Simulation summary

Calculations on the cadmium zinc oxide CdZn2O3 (Imm2, #44) with r2SCAN yield a formation enthalpy of -1.45 eV per atom.
With r2SCAN+U, we obtain for Cu3HfO4 (C2/m) a calculated smallest direct gap of 1.31 eV.
With r2SCAN+U, we obtain for the thallium copper oxide TlCuO (C2/c, #15) a net spin moment of 0.00 Bohr magnetons per atom.
With r2SCAN+U+rVV10, we obtain for the magnesium nickel oxide Mg3NiO4 (I4/mmm, #139) a shear modulus G of 133 GPa and a Young's modulus of 320 GPa.